Relaxed structures from a DFT study of these cases:
- a Si dangling bond (backed by two Si and one Ge, a model of the Pb1 centre) with B in place of the Si near the interface of SiO2 on Si0.75Ge0.25(001) strained to Si
- a Si dangling bond (backed by two Si and one Ge, a model of the Pb1 centre) near the interface of SiO2 on Si0.75Ge0.25(001) strained to Si

They can include metastable forms and reference structures, such as a clean host or a free molecule. Learned potentials proposed many of the starting structures, and made any amorphous part.

A periodic cell (BGe20H5O69Si112, charge -1, net moment 1 μB), relaxed in r2SCAN:
207
Lattice="10.8886 0 0 0 10.8886 0 0.5327 0.1803 30.2467" pbc="T T T"
O 8.324 2.691 0.248
O 2.819 8.178 0.152
Si 4.421 4.095 0.634
Si 1.665 7.081 0.604
Si 3.938 9.301 0.634
Si 1.29 1.261 0.709
Si 7.25 1.545 0.769
Si 9.441 3.758 0.84
Si 7.462 7.36 0.762
Si 9.151 9.088 0.751
Si 2.826 5.393 1.844
Si 5.586 8.184 1.942
Si 2.828 0.019 1.977
Si 8.326 5.505 1.973
Si 0.102 8.183 1.972
Si 5.686 2.748 2.061
Si 8.295 10.829 2.1
Si 0.048 2.583 2.175
Si 4.217 1.382 3.333
Si 1.508 4.047 3.314
Si 4.211 6.756 3.262
Si 7.004 4.13 3.405
Si 9.706 6.785 3.382
Si 1.475 9.533 3.352
Si 6.856 9.529 3.412
Si 9.616 1.258 3.524
Si 2.877 2.739 4.716
Si 2.876 8.149 4.66
Si 8.3 8.165 4.716
Si 8.315 2.734 4.788
Ge 0.147 5.385 4.762
Ge 5.537 5.427 4.75
Ge 0.127 10.802 4.848
Ge 5.512 10.887 4.795
Ge 1.541 6.81 6.136
Si 4.158 9.476 6.149
Ge 1.521 1.377 6.161
Ge 6.934 1.387 6.184
Si 9.67 4.034 6.188
Si 4.192 4.057 6.162
Ge 6.949 6.818 6.155
Si 9.612 9.455 6.197
Si 8.31 5.403 7.526
Si 11.005 8.13 7.535
Si 5.547 8.17 7.54
Si 2.847 10.851 7.539
Si 5.549 2.734 7.555
Si 11.017 2.703 7.576
Si 2.872 5.423 7.551
Si 8.296 10.863 7.556
Si 9.637 1.343 8.935
Si 4.186 1.359 8.88
Si 1.518 4.05 8.913
Si 6.953 4.058 8.903
Si 4.207 6.805 8.923
Si 9.654 6.767 8.886
Si 1.476 9.493 8.894
Si 6.921 9.511 8.907
Si 8.3 8.134 10.231
Si 2.887 2.715 10.289
Si 8.292 2.72 10.307
Ge 5.577 5.409 10.301
Ge 11.002 5.386 10.287
Si 2.846 8.179 10.283
Ge 10.995 10.828 10.315
Ge 5.526 10.889 10.279
Ge 1.526 1.352 11.696
Ge 6.883 1.39 11.726
Si 4.229 4.042 11.715
Si 9.652 4.038 11.713
Ge 1.512 6.78 11.691
Ge 6.98 6.803 11.71
Si 9.599 9.431 11.67
Si 4.161 9.547 11.689
Si 5.549 8.209 12.997
Si 8.229 10.796 12.992
Si 11.029 2.696 13.064
Si 2.905 5.405 13.069
Si 8.336 5.403 13.114
Si 10.935 8.071 13.055
Si 2.858 10.885 13.147
Si 5.538 2.758 13.205
Si 9.579 1.283 14.266
Si 1.421 9.425 14.344
Si 1.522 4.061 14.414
Si 4.258 6.859 14.367
Si 6.874 9.5 14.42
Si 7.018 4.084 14.542
Si 9.668 6.727 14.545
Si 4.152 1.405 14.597
Si 10.892 10.763 15.602
Si 2.782 8.102 15.709
Si 8.521 2.729 15.795
Ge 5.762 5.698 15.823
Si 8.263 8.172 15.783
Ge 10.973 5.233 15.935
Ge 5.598 10.911 15.897
Si 2.945 2.968 15.971
O 0.981 0.93 16.37
B 10.155 3.487 16.627
Si 7.354 1.167 17.132
Si 4.206 4.562 17.078
Si 1.776 6.48 17.117
Si 3.97 9.574 17.08
Si 9.409 9.714 17.065
Si 0.575 2.193 17.352
O 2.124 2.756 17.426
Ge 6.938 7.133 17.486
O 8.362 10.855 17.639
O 3.049 5.587 17.656
H 3.041 10.507 17.781
O 5.06 3.958 18.334
O 1.126 7.181 18.444
O 9.986 8.912 18.383
O 6.792 1.938 18.466
Si 5.364 8.546 18.603
O 10.97 1.433 18.714
Si 6.36 3.366 19.082
O 7.636 4.383 19.09
Si 10.635 7.629 19.138
O 9.619 6.354 19.167
Si 8.041 5.952 19.326
O 5.95 9.843 19.46
O 4.789 7.52 19.765
Si 10.829 1.314 20.297
O 5.871 3.125 20.597
O 11.012 8.125 20.636
O 9.263 1.258 20.765
O 0.61 10.8 20.812
O 0.656 2.609 20.924
O 7.736 6.258 20.917
Si 5.618 10.426 20.937
O 4.627 0.813 20.973
O 3.262 3.016 21.203
Si 4.714 2.368 21.426
Si 4.579 7.68 21.362
Si 10.887 9.472 21.517
O 1.57 4.98 21.643
O 6.991 10.928 21.608
O 3.053 7.27 21.705
Si 8.555 0.275 21.843
Si 1.784 3.358 21.78
O 4.904 9.221 21.768
O 9.306 9.731 21.793
O 5.551 6.709 22.213
Si 7.039 6.104 22.372
Si 2.316 6.1 22.537
O 6.985 4.557 22.87
O 0.749 9.238 22.928
O 5.19 2.541 22.972
O 8.735 0.92 23.31
O 1.57 2.823 23.29
O 3.449 5.276 23.353
O 7.784 6.956 23.541
O 1.323 6.764 23.621
Si 6.188 3.502 23.813
H 2.026 3.247 24.024
Si 0.668 8.155 24.119
O 10.036 7.844 24.51
Si 8.066 1.2 24.739
O 7.185 2.556 24.665
O 5.324 4.361 24.884
Si 3.907 5.123 24.881
Si 8.61 7.242 24.902
O 7.149 10.806 25.168
O 1.419 8.736 25.412
O 2.738 4.205 25.544
O 4.03 6.57 25.574
O 8.779 5.84 25.719
O 9.287 1.44 25.775
O 7.916 8.352 25.872
O 5.404 8.833 25.976
Si 6.858 9.548 26.155
H 2.878 10.655 26.167
O 0.747 2.682 26.393
Si 2.145 9.48 26.646
Si 4.508 7.662 26.669
Si 2.025 3.563 26.844
Si 10.139 2.244 26.88
O 9.353 3.632 27.209
Si 8.975 5.214 27.201
O 3.2 8.398 27.283
O 3.114 2.619 27.573
O 5.288 4.151 27.645
O 1.041 9.965 27.731
O 6.924 10.164 27.661
O 1.616 4.781 27.814
O 5.357 6.837 27.788
O 10.178 6.044 27.933
O 5.371 1.44 27.963
O 7.588 5.398 28.003
O 10.331 1.208 28.119
Si 4.57 2.816 28.244
Si 6.013 5.45 28.322
Si 6.15 0.226 28.722
Si 0.573 5.531 28.791
Si 11.012 10.775 28.79
O 9.914 9.755 29.418
O 1.38 6.728 29.515
O 5.093 10.194 29.536
H 7.716 7.306 29.572
O 7.216 0.931 29.702
O 4.431 3.11 29.832
O 10.906 4.45 29.846
O 5.791 5.344 29.931
H 2.355 2.406 29.991
O 0.994 0.334 30.071

A periodic cell (BGe20H5O69Si112, charge +1, net moment 1 μB), relaxed in r2SCAN:
207
Lattice="10.8886 0 0 0 10.8886 0 0.5327 0.1803 30.2467" pbc="T T T"
O 2.815 8.181 0.161
O 8.325 2.691 0.255
Si 4.419 4.096 0.614
Si 1.66 7.082 0.588
Si 3.936 9.305 0.62
Si 1.284 1.254 0.691
Si 7.454 7.355 0.747
Si 9.142 9.089 0.732
Si 7.248 1.544 0.753
Si 9.447 3.76 0.825
Si 2.825 5.395 1.841
Si 5.585 8.184 1.935
Si 2.825 0.021 1.972
Si 8.321 5.505 1.966
Si 0.094 8.186 1.965
Si 5.68 2.748 2.054
Si 8.294 10.829 2.097
Si 0.055 2.584 2.167
Si 4.206 6.759 3.249
Si 4.214 1.383 3.321
Si 1.506 4.049 3.305
Si 1.47 9.534 3.336
Si 6.999 4.13 3.389
Si 9.701 6.786 3.371
Si 6.853 9.529 3.402
Si 9.616 1.263 3.508
Si 2.873 2.739 4.715
Ge 5.535 5.431 4.746
Si 2.871 8.15 4.661
Si 8.296 8.164 4.717
Si 8.311 2.737 4.786
Ge 0.142 5.387 4.758
Ge 0.123 10.801 4.844
Ge 5.508 10.89 4.791
Ge 1.536 6.807 6.127
Ge 6.943 6.817 6.148
Si 4.156 9.48 6.141
Ge 1.516 1.374 6.151
Ge 6.932 1.385 6.173
Si 9.664 4.04 6.181
Si 4.193 4.059 6.15
Si 9.611 9.456 6.188
Si 8.3 5.407 7.537
Si 11.005 8.127 7.538
Si 5.542 8.171 7.543
Si 2.843 10.851 7.543
Si 5.548 2.736 7.556
Si 11.013 2.703 7.575
Si 2.87 5.422 7.551
Si 8.292 10.862 7.556
Si 9.634 1.342 8.928
Si 4.186 1.361 8.874
Si 1.518 4.046 8.904
Si 6.942 4.059 8.911
Si 4.201 6.805 8.919
Si 9.65 6.771 8.889
Si 1.476 9.488 8.889
Si 6.918 9.512 8.903
Si 8.295 8.139 10.243
Si 2.887 2.714 10.291
Si 8.29 2.718 10.313
Ge 5.562 5.412 10.318
Ge 11.004 5.384 10.288
Si 2.845 8.176 10.292
Ge 10.993 10.825 10.312
Ge 5.523 10.888 10.283
Ge 1.539 1.333 11.682
Ge 6.871 1.398 11.724
Si 4.205 4.043 11.731
Si 9.655 4.036 11.709
Ge 1.501 6.782 11.691
Ge 6.977 6.801 11.709
Si 9.596 9.448 11.675
Si 4.165 9.543 11.689
Si 11.04 2.677 13.047
Si 5.55 8.205 13.009
Si 8.21 10.805 13.007
Si 2.881 5.418 13.1
Si 8.338 5.4 13.111
Si 10.933 8.079 13.059
Si 5.529 2.761 13.213
Si 2.865 10.877 13.156
Si 9.614 1.262 14.262
Si 1.436 9.412 14.349
Si 1.528 4.009 14.429
Si 4.263 6.855 14.385
Si 6.876 9.493 14.435
Si 7.009 4.097 14.533
Si 9.656 6.735 14.534
Si 4.162 1.394 14.602
Si 10.905 10.739 15.611
Si 2.799 8.107 15.731
Si 8.496 2.712 15.778
Ge 5.774 5.704 15.842
Si 8.264 8.165 15.799
Ge 10.979 5.263 15.936
Ge 5.602 10.902 15.912
Si 2.974 2.951 15.996
O 0.988 0.939 16.352
B 10.194 3.469 16.516
Si 4.234 4.551 17.098
Si 1.814 6.48 17.145
Si 3.977 9.579 17.11
Si 9.425 9.694 17.076
Si 7.362 1.137 17.157
Si 0.611 2.166 17.366
O 2.143 2.742 17.448
Ge 6.947 7.132 17.51
O 8.382 10.839 17.643
O 3.067 5.568 17.669
H 3.041 10.519 17.79
O 5.091 3.941 18.338
O 10.012 8.893 18.377
O 6.822 1.935 18.469
O 1.132 7.156 18.453
Si 5.377 8.554 18.632
O 10.908 1.487 18.706
Si 6.391 3.359 19.101
O 7.674 4.371 19.064
O 9.631 6.341 19.162
Si 10.647 7.618 19.159
Si 8.055 5.941 19.348
O 5.962 9.859 19.462
O 4.802 7.522 19.773
Si 10.829 1.335 20.31
O 5.906 3.125 20.608
O 11.02 8.13 20.642
O 9.271 1.291 20.787
O 0.61 10.806 20.771
O 0.696 2.624 20.886
O 7.74 6.24 20.922
Si 5.628 10.442 20.948
O 4.637 0.828 20.965
O 3.291 3.047 21.184
Si 4.729 2.38 21.434
Si 4.587 7.687 21.378
Si 10.895 9.489 21.515
O 1.579 4.995 21.635
O 7.001 10.95 21.605
O 3.06 7.282 21.702
Si 1.811 3.376 21.768
O 4.917 9.231 21.767
O 9.314 9.75 21.777
Si 8.562 0.293 21.859
O 5.562 6.715 22.216
Si 7.046 6.103 22.39
Si 2.319 6.115 22.54
O 6.99 4.557 22.882
O 0.758 9.263 22.921
O 5.196 2.547 22.978
O 8.741 0.924 23.327
O 1.589 2.816 23.265
O 3.451 5.288 23.352
O 7.8 6.965 23.538
O 1.323 6.787 23.612
Si 6.191 3.506 23.829
H 2.028 3.232 24.014
Si 0.674 8.178 24.117
O 10.041 7.87 24.506
O 7.184 2.558 24.679
Si 8.061 1.2 24.754
O 5.322 4.37 24.89
Si 3.901 5.126 24.882
Si 8.622 7.254 24.903
O 7.139 10.806 25.166
O 1.428 8.759 25.407
O 2.734 4.196 25.532
O 4.014 6.568 25.586
O 8.794 5.849 25.715
O 9.275 1.432 25.798
O 7.917 8.354 25.874
O 5.401 8.829 25.97
Si 6.853 9.544 26.149
H 2.882 10.677 26.182
O 0.74 2.679 26.386
Si 2.15 9.496 26.647
Si 4.499 7.666 26.669
Si 2.018 3.561 26.831
Si 10.135 2.249 26.884
O 9.355 3.639 27.216
Si 8.973 5.221 27.195
O 3.199 8.411 27.289
O 3.103 2.62 27.573
O 5.278 4.157 27.646
O 1.043 9.972 27.738
O 6.918 10.161 27.659
O 1.609 4.783 27.801
O 5.348 6.846 27.795
O 10.166 6.052 27.946
O 5.369 1.447 27.963
O 7.582 5.404 27.996
O 10.335 1.224 28.137
Si 4.56 2.82 28.234
Si 6.008 5.457 28.311
Si 6.146 0.229 28.707
Si 0.571 5.533 28.776
Si 11.006 10.778 28.784
O 9.901 9.756 29.41
O 1.381 6.728 29.51
O 5.088 10.203 29.535
H 7.705 7.298 29.561
O 7.213 0.926 29.701
O 4.418 3.11 29.83
O 10.917 4.455 29.849
O 5.792 5.347 29.929
H 2.348 2.388 29.964
O 0.97 0.316 30.094

A periodic cell (BGe20H5O69Si112, charge +2), relaxed in r2SCAN:
207
Lattice="10.8886 0 0 0 10.8886 0 0.5327 0.1803 30.2467" pbc="T T T"
O 2.815 8.181 0.163
O 8.329 2.688 0.257
Si 4.419 4.094 0.596
Si 1.659 7.081 0.573
Si 3.939 9.305 0.608
Si 1.282 1.246 0.672
Si 7.249 1.541 0.738
Si 7.451 7.348 0.733
Si 9.137 9.085 0.714
Si 9.453 3.759 0.814
Si 2.827 5.393 1.838
Si 5.586 8.18 1.929
Si 2.824 0.02 1.965
Si 5.677 2.745 2.046
Si 8.32 5.502 1.961
Si 0.09 8.186 1.959
Si 8.296 10.824 2.093
Si 0.064 2.583 2.159
Si 4.206 6.758 3.238
Si 4.214 1.379 3.31
Si 1.509 4.048 3.296
Si 1.47 9.532 3.323
Si 6.997 4.126 3.376
Si 9.7 6.784 3.361
Si 6.854 9.525 3.393
Si 9.619 1.264 3.493
Si 2.874 2.735 4.715
Ge 5.537 5.432 4.743
Si 2.871 8.148 4.662
Si 8.297 8.16 4.718
Si 8.31 2.735 4.785
Ge 0.144 5.385 4.755
Ge 0.124 10.798 4.84
Ge 5.51 10.888 4.787
Ge 1.515 1.369 6.144
Si 4.196 4.057 6.141
Ge 1.535 6.802 6.122
Ge 6.943 6.813 6.144
Si 4.159 9.479 6.134
Ge 6.932 1.38 6.167
Si 9.666 4.038 6.173
Si 9.613 9.455 6.181
Si 8.302 5.404 7.541
Si 11.008 8.124 7.541
Si 5.541 8.168 7.547
Si 2.845 10.847 7.547
Si 5.55 2.734 7.558
Si 11.012 2.7 7.577
Si 2.872 5.417 7.553
Si 8.293 10.859 7.56
Si 9.633 1.341 8.925
Si 4.185 1.361 8.871
Si 1.519 4.043 8.901
Si 6.942 4.057 8.908
Si 4.2 6.803 8.916
Si 9.65 6.77 8.887
Si 1.477 9.485 8.889
Si 6.918 9.509 8.901
Si 2.887 2.711 10.3
Si 8.289 2.714 10.321
Ge 5.564 5.411 10.326
Ge 11.006 5.382 10.294
Si 8.294 8.136 10.252
Si 2.845 8.171 10.302
Ge 10.994 10.824 10.318
Ge 5.525 10.887 10.29
Ge 1.538 1.331 11.685
Ge 6.869 1.399 11.728
Si 4.206 4.042 11.733
Si 9.654 4.035 11.71
Ge 1.5 6.777 11.696
Ge 6.976 6.799 11.714
Si 9.596 9.447 11.677
Si 4.165 9.541 11.691
Si 5.549 8.204 13.023
Si 8.208 10.802 13.015
Si 11.04 2.675 13.059
Si 2.882 5.414 13.113
Si 8.339 5.397 13.123
Si 10.933 8.077 13.068
Si 5.529 2.76 13.225
Si 2.865 10.875 13.165
Si 9.606 1.265 14.268
Si 1.525 4.01 14.438
Si 4.26 6.854 14.395
Si 1.436 9.411 14.354
Si 6.876 9.494 14.443
Si 7.005 4.1 14.542
Si 9.655 6.736 14.542
Si 4.158 1.394 14.608
Si 10.904 10.74 15.618
Si 2.798 8.109 15.744
Si 8.494 2.711 15.79
Si 8.264 8.166 15.811
Ge 10.981 5.265 15.948
Ge 5.775 5.711 15.856
Ge 5.6 10.903 15.923
Si 2.975 2.953 16.009
O 0.989 0.949 16.338
B 10.194 3.471 16.522
Si 4.237 4.553 17.112
Si 3.976 9.581 17.121
Si 9.428 9.696 17.09
Si 7.359 1.137 17.172
Si 1.816 6.483 17.162
Si 0.611 2.163 17.372
O 2.142 2.74 17.455
Ge 6.952 7.134 17.522
O 8.38 10.838 17.647
O 3.07 5.57 17.676
H 3.035 10.522 17.794
O 5.098 3.941 18.342
O 10.016 8.893 18.383
O 6.822 1.935 18.479
O 1.135 7.161 18.465
Si 5.38 8.56 18.645
O 10.902 1.471 18.698
Si 6.396 3.362 19.114
O 7.681 4.371 19.06
O 9.634 6.342 19.164
Si 10.648 7.62 19.174
Si 8.061 5.937 19.358
O 5.962 9.869 19.462
O 4.807 7.524 19.777
Si 10.832 1.336 20.31
O 5.911 3.133 20.618
O 11.018 8.133 20.654
O 9.275 1.298 20.788
O 0.613 10.808 20.772
O 0.706 2.632 20.858
O 7.738 6.238 20.925
O 4.638 0.837 20.963
Si 5.629 10.451 20.953
O 3.295 3.058 21.181
Si 4.729 2.387 21.44
Si 4.588 7.692 21.385
Si 10.896 9.496 21.525
O 1.579 5.004 21.623
O 7.004 10.959 21.603
O 3.06 7.289 21.7
Si 1.81 3.385 21.756
O 4.919 9.237 21.766
O 9.316 9.759 21.783
Si 8.564 0.302 21.863
O 5.564 6.721 22.221
Si 7.045 6.104 22.396
Si 2.317 6.119 22.534
O 6.988 4.559 22.887
O 0.76 9.271 22.929
O 5.193 2.549 22.984
O 1.576 2.82 23.248
O 8.74 0.937 23.328
O 3.449 5.292 23.345
O 7.806 6.968 23.536
O 1.322 6.79 23.608
Si 6.188 3.509 23.835
H 2.019 3.227 23.999
Si 0.677 8.18 24.12
O 10.045 7.873 24.514
O 7.179 2.562 24.689
Si 8.055 1.204 24.755
O 5.317 4.376 24.893
Si 3.896 5.129 24.876
Si 8.626 7.255 24.901
O 7.136 10.805 25.16
O 1.435 8.756 25.41
O 2.729 4.195 25.522
O 4.003 6.569 25.587
O 8.794 5.848 25.713
O 9.266 1.428 25.807
O 7.916 8.351 25.874
O 5.399 8.827 25.963
Si 6.852 9.541 26.138
H 2.884 10.683 26.184
O 0.737 2.674 26.38
Si 2.156 9.498 26.645
Si 4.497 7.668 26.663
Si 2.015 3.558 26.818
Si 10.132 2.248 26.881
O 9.358 3.64 27.223
Si 8.972 5.22 27.19
O 3.204 8.417 27.295
O 3.1 2.619 27.565
O 5.278 4.156 27.643
O 1.048 9.971 27.742
O 6.917 10.156 27.652
O 1.608 4.778 27.794
O 5.347 6.847 27.792
O 10.162 6.054 27.948
O 5.369 1.448 27.959
O 7.584 5.404 27.997
O 10.338 1.229 28.142
Si 4.557 2.82 28.222
Si 6.008 5.458 28.3
Si 6.147 0.228 28.692
Si 0.571 5.533 28.762
Si 11.003 10.777 28.776
O 9.894 9.752 29.399
O 1.384 6.727 29.501
H 7.7 7.289 29.549
O 5.09 10.206 29.531
O 7.214 0.922 29.693
O 4.41 3.108 29.823
O 10.925 4.461 29.849
H 2.343 2.371 29.936
O 5.791 5.348 29.923
O 0.954 0.302 30.104

A periodic cell (BGe20H5O69Si112), relaxed in r2SCAN:
207
Lattice="10.8886 0 0 0 10.8886 0 0.5327 0.1803 30.2467" pbc="T T T"
O 2.821 8.194 0.162
O 8.325 2.708 0.254
Si 4.426 4.109 0.636
Si 1.668 7.096 0.607
Si 3.94 9.318 0.637
Si 1.295 1.273 0.71
Si 7.252 1.56 0.77
Si 9.446 3.772 0.84
Si 7.465 7.375 0.764
Si 9.154 9.105 0.754
Si 2.828 5.408 1.847
Si 5.59 8.199 1.943
Si 2.831 0.034 1.981
Si 8.329 5.519 1.974
Si 0.105 8.198 1.976
Si 5.689 2.762 2.065
Si 8.296 10.846 2.104
Si 0.05 2.594 2.178
Si 4.22 1.396 3.336
Si 1.509 4.059 3.316
Si 4.213 6.77 3.263
Si 7.008 4.145 3.406
Si 9.707 6.799 3.383
Si 1.477 9.547 3.355
Si 6.857 9.543 3.414
Si 9.618 1.272 3.528
Si 2.879 2.753 4.717
Si 2.878 8.163 4.662
Si 8.301 8.178 4.717
Si 8.318 2.75 4.79
Ge 0.147 5.398 4.763
Ge 5.54 5.44 4.75
Ge 0.128 10.813 4.85
Ge 5.513 10.901 4.798
Ge 1.542 6.821 6.134
Ge 1.522 1.389 6.161
Ge 6.937 1.4 6.183
Si 4.196 4.07 6.162
Si 9.668 4.051 6.192
Ge 6.949 6.832 6.155
Si 4.16 9.491 6.151
Si 9.614 9.467 6.197
Si 2.874 5.435 7.549
Si 8.303 5.42 7.535
Si 11.007 8.138 7.535
Si 5.548 8.183 7.541
Si 2.847 10.864 7.54
Si 5.552 2.747 7.555
Si 11.019 2.715 7.574
Si 8.297 10.874 7.554
Si 4.191 1.371 8.878
Si 9.638 1.355 8.931
Si 1.521 4.061 8.908
Si 6.945 4.071 8.914
Si 4.206 6.817 8.922
Si 9.655 6.782 8.893
Si 1.478 9.5 8.891
Si 6.923 9.525 8.907
Si 8.3 8.153 10.236
Si 2.891 2.726 10.283
Si 8.294 2.73 10.305
Ge 5.564 5.423 10.312
Ge 11.006 5.394 10.283
Si 2.849 8.19 10.282
Ge 10.995 10.836 10.306
Ge 5.527 10.899 10.278
Ge 1.543 1.345 11.678
Ge 6.875 1.41 11.722
Si 9.658 4.047 11.708
Si 4.207 4.054 11.73
Ge 1.504 6.796 11.687
Ge 6.981 6.813 11.704
Si 9.599 9.461 11.675
Si 4.168 9.554 11.688
Si 11.043 2.688 13.038
Si 5.553 8.216 12.998
Si 8.213 10.818 13
Si 2.882 5.431 13.09
Si 8.341 5.413 13.1
Si 10.937 8.094 13.051
Si 2.868 10.889 13.148
Si 5.531 2.772 13.204
Si 9.621 1.271 14.258
Si 1.439 9.426 14.346
Si 1.531 4.019 14.423
Si 4.266 6.867 14.378
Si 6.877 9.504 14.427
Si 7.014 4.108 14.525
Si 9.659 6.747 14.526
Si 4.165 1.405 14.599
Si 10.907 10.749 15.607
Si 2.803 8.118 15.724
Si 8.501 2.726 15.768
Ge 5.776 5.712 15.831
Si 8.265 8.175 15.788
Ge 10.978 5.275 15.925
Ge 5.605 10.913 15.905
Si 2.975 2.963 15.987
O 0.984 0.939 16.373
B 10.196 3.483 16.509
Si 7.367 1.151 17.146
Si 4.235 4.563 17.086
Si 1.816 6.489 17.132
Si 3.982 9.588 17.106
Si 9.423 9.704 17.064
Si 0.61 2.184 17.362
O 2.144 2.755 17.444
Ge 6.947 7.144 17.5
O 8.387 10.853 17.642
O 3.071 5.581 17.665
H 3.047 10.525 17.794
O 5.09 3.951 18.332
O 1.133 7.164 18.445
O 10.009 8.904 18.371
O 6.828 1.947 18.464
Si 5.381 8.564 18.627
O 10.906 1.528 18.716
Si 6.392 3.372 19.09
O 7.674 4.386 19.065
Si 10.648 7.628 19.146
O 9.631 6.352 19.166
Si 8.052 5.958 19.339
O 5.968 9.867 19.465
O 4.811 7.535 19.779
Si 10.828 1.354 20.313
O 5.908 3.138 20.601
O 11.024 8.141 20.632
O 9.272 1.307 20.797
O 0.607 10.819 20.763
O 0.697 2.631 20.913
O 7.737 6.255 20.918
Si 5.629 10.455 20.945
O 4.638 0.842 20.962
O 3.294 3.059 21.187
Si 4.734 2.394 21.428
Si 4.594 7.702 21.381
Si 10.892 9.499 21.502
O 1.584 5.006 21.647
O 7 10.965 21.61
O 3.067 7.292 21.708
Si 1.818 3.388 21.782
O 4.914 9.249 21.77
O 9.311 9.758 21.764
Si 8.562 0.302 21.861
O 5.571 6.741 22.231
Si 7.054 6.121 22.39
Si 2.323 6.129 22.548
O 6.992 4.575 22.881
O 0.752 9.278 22.912
O 5.202 2.561 22.973
O 8.747 0.919 23.334
O 1.61 2.83 23.281
O 3.453 5.306 23.364
O 7.824 6.975 23.535
O 1.32 6.806 23.611
Si 6.195 3.519 23.826
H 2.043 3.253 24.03
Si 0.679 8.201 24.117
O 10.049 7.899 24.525
O 7.192 2.57 24.669
Si 8.067 1.211 24.759
O 5.325 4.378 24.891
Si 3.907 5.139 24.894
Si 8.63 7.271 24.91
O 7.141 10.822 25.177
O 1.453 8.791 25.389
O 2.738 4.211 25.543
O 4.025 6.582 25.593
O 8.806 5.868 25.721
O 9.283 1.453 25.797
O 7.912 8.368 25.873
O 5.4 8.847 25.984
Si 6.853 9.561 26.163
H 2.897 10.694 26.204
O 0.746 2.696 26.398
Si 4.501 7.68 26.683
Si 2.153 9.514 26.652
Si 2.023 3.578 26.848
Si 10.138 2.264 26.894
O 9.355 3.655 27.217
Si 8.979 5.238 27.206
O 3.193 8.419 27.292
O 3.111 2.638 27.583
O 5.283 4.172 27.651
O 1.029 9.983 27.724
O 6.922 10.178 27.669
O 1.613 4.803 27.809
O 5.348 6.858 27.806
O 5.373 1.46 27.966
O 7.583 5.425 27.992
O 10.174 6.066 27.953
O 10.333 1.234 28.138
Si 4.569 2.834 28.248
Si 6.011 5.47 28.326
Si 6.149 0.244 28.725
Si 0.575 5.547 28.795
Si 11.014 10.793 28.793
O 9.916 9.775 29.427
O 1.385 6.742 29.522
O 5.09 10.215 29.542
H 7.72 7.32 29.575
O 7.215 0.946 29.709
O 4.433 3.124 29.839
O 10.917 4.462 29.853
O 5.8 5.357 29.938
H 2.361 2.425 29.999
O 1.007 0.342 30.072
